Computed values

HSE06-D3(BJ)//r²SCAN+rVV10 gives the etch step (*O)3Si(OH) + HF(g) + H2O(g) → (*O)2SiF(OH) + *OH + H2O(g) (HF breaking the Si-O back bond, with H2O as the proton's relay) on amorphous SiO2 with 1.4 free OH per nm² (at the Si that starts bonded to O at 1.62, O at 1.63, O at 1.65 and O at 1.66 Å, whose 1.66 Å bond breaks, 1.45 nm² cell) (remark: not checked against measurements; one patch of a glass that a learned potential made; one site of one small amorphous model; the surface is metastable, as it has a lower form) a total binding energy of the two coadsorbed reactants relative to the free molecules and surface (negative if bound) of -1.23 eV.